First-principles data

1. HfRhPdSn [F-43m]: rev-vdW-DF2 density of states within about 0.4 eV of the Fermi level 0.596 states/eV per atom
2. Ba8RhPtAg2 [P2/m], neutral Ag vacancy, 24-atom cell: DFT-r2SCAN density of states within about 0.4 eV of the Fermi level 0.677 states/eV per atom
3. Ti6Fe4AlIn [No. 139]: DFT-PBEsol density of states within about 0.4 eV of the Fermi level 0.709 states/eV per atom, energy of mixing from Ti3Fe2Al and Ti3Fe2In in the P4/mmm structure 8.205 meV/atom
4. HfGa2 [Cmmm]: SCAN+rVV10 density of states within about 0.4 eV of the Fermi level 0.324 states/eV per atom
5. Ba2Al3 [P-1]: DFT-HSE06 density of states within about 0.4 eV of the Fermi level 0.475 states/eV per atom
6. AgCu3Al12 [Fmmm], Au substituting for Cu (next to 4 Ag and 8 Al), 1 in 6: TM density of states within about 0.4 eV of the Fermi level 0.296 states/eV per atom
7. RhAgP2O8 [C2/m], neutral P vacancy, 36-atom cell: DFT-r2SCAN density of states within about 0.4 eV of the Fermi level 0.258 states/eV per atom, spin polarisation near the Fermi level 16.07 %, net spin moment of the cell 3.089 μB, largest spin moment on one atom 0.707 μB
8. Sc10Sn3Sb3 [No. 157], substitutional Al on the Sb site (Al_Sb), substituted fraction x = 1/9: DFT-HSE06 density of states within about 0.4 eV of the Fermi level 0.525 states/eV per atom